r²SCAN+SOC gives a Pb-on-Si substitution in alpha-diplatinum silicide (1/8 substitution) a substitution energy of 3.25 eV.